Compound	System	Theory	Remark	Result
TaF<sub>5</sub> adsorbed on Ru(0001) precovered with 1 ML H in fcc hollows	coverage 0.99 × 10¹⁴ cm⁻², molecular state	r2SCAN+rVV10	-	Bader charge on the adsorbate (net, positive for electron loss) -0.10 e; change in surface work function due to the adsorbate 0.07 eV
O adatom on the Mo(110) surface with an initial F areal density of 10.7 nm⁻²	slab area 1.12 × 10⁻¹⁴ cm² per cell	rev-vdW-DF2	the layer has a lower arrangement that the search missed	Bader charge on the adsorbate (net) -1.00 e; ΔΦ (after minus before adsorption) 0.05 eV; ω<sub>max</sub> of the adsorbate (harmonic) 562 cm⁻¹